DFT results

formula  space group  case  method  remark  result
Mg2Cu  Fddd  (110) top surface, current in that plane and perpendicular to [1-10], single crystal with fully diffuse surfaces, with a the shortest axis and c the longest  r2SCAN + a Boltzmann size-effect model  not checked against measurements; its bulk resistivity comes from a calculation that missed its lab check  electrical resistivity as a 5 nm thin film at 295 K 24.1 uOhm cm; electrical resistivity as a 10 nm thin film at 295 K 16.3 uOhm cm; electrical resistivity as a 20 nm thin film at 295 K 11.9 uOhm cm
reaction Si2* → 2 Si* on Al-terminated θ-CuAl2(001)  -  -  RPBE//rev-vdW-DF2  an earlier saddle may be higher; no saddle was found on the path  energy of the highest point on the proposed path relative to the adsorbed reactant 0.19 eV
monoclinic hafnium oxide  -  Pd incorporated on the Hf sublattice (PdHf), net spin 1 μB at charge -1 and 0 μB at charge -2, in a metastable form at charge -2  HISS  a lower electronic state was found; such values missed their lab check  vertical photoluminescence energy for electron capture at charge -1 1.56 eV; vertical photoionization energy for electron emission from charge state -2 3.92 eV
indium zinc oxide (amorphous, 1 In per 3 Zn)  -  O atom (bonded to 1 In and 3 Zn at 1.93 to 2.20 Å), defect-free, quenched sample 4  LAK on r2SCAN geometries  such values missed their lab check; a learned potential made the glass  ¹⁷O quadrupole coupling C_Q (eQV_zz/h) 2.11 MHz
Si_Al in RuAl(110) (top surface layer, Al/Ru-terminated)  -  -  rev-vdW-DF2  -  h_Si above the clean-surface top atomic plane -0.14 Å; Si displacement from the ideal lattice site 0.14 Å; distance between Si and the closest Ru atom 2.47 Å; distance between Si and the closest Al atom 2.92 Å; Bader charge on Si 0.44 e; maximum displacement of the host atoms 0.09 Å
bare Mo(110)  -  inhibitor layer of p-toluidine (bound by toluidine → C7H8N* + ½ H2), 1.54 nm² cell  RPBE//r2SCAN+rVV10  r2SCAN+rVV10 missed its lab check on layers' densities and losses  ΔE_rxn per added molecule, 0 → 0.7 nm⁻² -1.18 eV; ΔE_rxn per added molecule, 0.7 → 1.3 nm⁻² -0.73 eV; ΔE_rxn per added molecule, 1.3 → 2 nm⁻² 0.28 eV; ΔE_rxn per added molecule, 2 → 2.6 nm⁻² 1.95 eV
GaF3(01-12) with one added GaF3 unit  -  reaction GaCl* + F* + SiCl4(g) → GaCl2* + SiFCl3(g) at the added Ga atom (originally bonded to 6 F), 2.01 nm² cell  RPBE//r2SCAN+rVV10  not checked against measurements  ligand-uptake reaction energy -0.53 eV
gas-phase dissociative ionization e⁻ + GaMe(NHMe) → GaMe + NHMe⁺ (rearranged) + 2 e⁻  -  -  B2GP-PLYP-D3(BJ)//ωB97X-D3(BJ)  not checked against measurements  reaction threshold energy from thermochemistry at 0 K 7.82 eV
a-Al2O3 with a surface OH coverage of 7.2 per nm²  -  reaction [CH3O3S]* + MoCl5 → Cl* + [CH3O3S]MoCl4 at a full inhibitor layer of methanesulfonic acid (bound by MeSO3H + OH* → CH3SO3* + H2O; 3.6 per nm²), less one molecule per cell,, 1.11 nm² cell  optB88-vdW//r2SCAN+rVV10  not checked against measurements; in the adsorbed product the ligand only bridges to the surface; one patch of a glass that a learned potential made; the slab has a lower form  ΔE_rxn (separated reactants → adsorbed products) -0.60 eV
alpha-quartz SiO2  P3221  Ge on Si's site next to interstitial F, charge 0, spin 1/2, about C1 symmetry, nucleus: Si with 4 O at 1.61 to 1.62 Å, 4.29 Å from the atom with the most spin  r2SCAN on HSE06 geometries  HSE06, which gave the structure, may spread the hole too far; the isotropic part lacks core polarization  Si-29 contact hyperfine constant 1.03 MHz; axial component b of the ²⁹Si hyperfine tensor (A∥ = a + 2b) -0.12 MHz
NH2/NH-terminated β-Si3N4(0001) (6.0 NH2/nm², 6.0 NH/nm²)  -  etch step (*N)2GeF2 + HF(g) + H2O(g) → (*N)GeF3···*NH + H2O(g) (HF adding across the Ge-N back bond, with H2O as the proton's relay; once the site has reacted with 1 HF; Ge in place of the reacting Si atom; the site also has a dative bond to *NH2), 1.50 nm² cell  RPBE//r2SCAN+rVV10  not checked against measurements  reaction energy ΔEr (free reactants → free products) 0.13 eV; ΔEr for the most favorable site identified (isolated reactants → isolated products) -0.12 eV; energy of the adsorbed products relative to the separated reactants -0.14 eV; E_des of the gaseous product 0.27 eV
substitutional N at the O site in a-InGaZnO with In:Ga:Zn = 5:1:3  -  mean over sites  r²SCAN  a learned potential made the glass; not checked against measurements, and a related check on crystals missed  charge-state transition level (+1/−1) referenced to the VBM 0.63 eV
tetragonal MoSi2(110) surface (Mo/Si-terminated) containing one B-on-Mo point defect 4.6 Å deep  -  B relaxes off the site  RPBE on rescaled rev-vdW-DF2 geometries  the same calculation in rev-vdW-DF2 missed its lab check on pure metals; metastable, as the impurity lies lower away from the site  substitution energy of B for Mo (B referenced to gas-phase BH3 minus 3/2 H2, Mo to solid Mo) 4.39 eV
diffusion of the pair of substitutional S and a vacancy on Si sites along the (211) twin boundary in C11b WSi2  -  -  RPBE  not checked against measurements  migration energy along [1-20] 1.79 eV; migration energy along [21-5] 2.06 eV; migration barrier along the easiest direction, referenced to bulk 0.63 eV; migration barrier in the easiest direction minus the bulk's, plus the segregation energy -0.82 eV
orthorhombic Ca2LiSi3  Pnnm, no. 58  r2SCAN structure, axes c < a < b  PBEsol + Boltzmann transport with a constant mean free path  the same calculation in r2SCAN missed its lab check; so anisotropic that a polycrystal's value can lie far from the mean; numerically unsure, as it hardly conducts in one direction  normal Hall coefficient at 295 K (low field along a, negative for n-type conduction) 0.444 ×10⁻¹⁰ m³/C; ordinary low-field Hall coefficient RH for B ∥ b at 295 K (negative for electrons) 12.7 ×10⁻¹⁰ m³/C; low-field ordinary Hall coefficient RH at 295 K for B ∥ c 12.5 ×10⁻¹⁰ m³/C; direction-averaged initial slope dρ_H/dB of the ordinary Hall resistivity at 295 K (negative if electron-like) 8.56 ×10⁻¹⁰ m³/C
electron-attachment-induced fragmentation of vapor-phase NbF5(CO) into NbF4(CO)⁻ and neutral F  -  -  PBE0-D3(BJ)//ωB97X-D3(BJ)  not checked against measurements  reaction threshold energy from thermochemistry at 0 K 2.73 eV
sinoite (disilicon dinitride oxide)  -  H interstitial defect (H_i), net spin 1 μB at charge 0 and 0 μB at charge -1  DD-r2SCAN  one charge is never the lowest (negative U)  acceptor ionization energy (0/−1) 4.24 eV; charge-state transition level (0/−1) under the CBM 3.80 eV
CCCCC(a) → CCCC(a) + C(a) on TiAl(110) (γ phase, Al-terminated)  -  -  optB88-vdW//rev-vdW-DF2  not checked against measurements  ΔEr (each adsorbed species calculated separately) 0.32 eV
polar orthorhombic (Pca21) Hf0.5Zr0.5O2 with Gd on 12.5% of the cation sites and Nb on 12.5% of the cation sites  -  stress-free, one quasi-random Hf12Zr12Gd4Nb4O64 cell  r2SCAN+rVV10  -  average Bader charge per Gd atom 2.20 e; average Bader charge per Hf atom 2.73 e; average Bader charge per Zr atom 2.69 e; average Bader charge per Nb atom 2.87 e; average Bader charge per O atom -1.33 e
B–C bond cleavage (BC* → B* + C*) on the (10-15) face of Ru  -  -  harmonic transition-state theory on r2SCAN+rVV10//rev-vdW-DF2  the same calculation in rev-vdW-DF2 missed its lab check on barriers  base-10 logarithm of the forward reaction rate constant in s⁻¹ at 200 °C 1.6; base-10 logarithm of the forward reaction rate constant in s⁻¹ at 300 °C 3.5; base-10 logarithm of the forward reaction rate constant in s⁻¹ at 400 °C 4.9; 300 °C reverse rate constant per site at unit coverages, log10(k/s⁻¹) 1.6
a-InGaZnO (In:Ga:Zn = 4:1:1)  -  O atom (neighbours Zn at 2.04 Å (which has 4 O), In at 2.09 Å (5 O), Ga at 2.11 Å (5 O), In at 2.16 Å (6 O); 2.79 Å from the defect) at interstitial H (charge -1; as H on metal; nearest metals In at 1.9 Å, In at 2.1 Å, In at 2.9 Å, In at 3.0 Å and Zn at 3.4 Å)  LAK on r2SCAN geometries  such values missed their lab check; a learned potential made the glass; usually not the lowest form at this charge  ¹⁷O quadrupole coupling C_Q (eQV_zz/h) -1.65 MHz; EFG tensor asymmetry 0.51
4H-silicon carbide  -  O–N complex (O_i–N_i), in its lowest form at each charge  HSE06  not checked against measurements  lowest of the three principal elastic dipole components, charge +1, Fermi level pinned to the VBM (positive = lattice dilation) 10.4 eV; intermediate principal double-force moment of the defect (elastic dipole, positive = expansive), charge +1, Fermi level at the top of the valence band 15.3 eV; elastic dipole tensor, max. principal value (q = +1, EF at VBM, > 0 for expansion) 49.7 eV
pristine W(110)  -  (cyclopentadienyl)tris(dimethylamido)hafnium adsorbed on a full inhibitor layer of 2,2,6,6-tetramethyl-3,5-heptanedione (enol) (bound by Hthd → C11H19O2* + ½ H2; 1.3 per nm²), 1.48 nm² cell  optB88-vdW//r2SCAN+rVV10  not checked against measurements  adsorption energy for molecular (undissociated) adsorption, negative if favorable -0.93 eV
AlMe2(OiPr) adsorbed on Si(110), with one H on each top Si atom  -  coverage 0.80 per nm², intact  RPBE-D3//r2SCAN+rVV10  not checked against measurements; counts from the monomer, though the vapour can be largely dimers  adsorption energy, defined as E(adsorbate/surface) − E(surface) − E(free adsorbate) -0.50 eV